Computed values

formula	symmetry	functional	result
GdNi3Be2	P6/mmm	r2SCAN	theoretical VBM–CBM gap 0.00 eV
BeZrO₂S	C222₁	PBE	magnetic moment per atom 0.00 μ_B/atom
CoVO₃	C2/m	r2SCAN	enthalpy of formation -2.00 eV/atom
Ca₂CoAlO₅	C2	r2SCAN	ρ_calc 3.94 g cm⁻³; decomposition energy ΔE_d (compound minus competing phases) 47 meV atom⁻¹; E_coh per atom 5.69 eV/atom
Cu₄SiAs₂P₆	P1̄	HSE06	cell volume per atom 17.2 Å³ per atom
La₂MgPd₂	P4/mbm	PBE	enthalpy of formation -0.72 eV/atom
Li2Fe5S8	P2	r2SCAN	cell volume per atom 21.1 Å³ per atom
KTlAl₂O₄	R3̄	r2SCAN	ρ_calc 5.15 g cm⁻³; E_coh per atom 5.25 eV/atom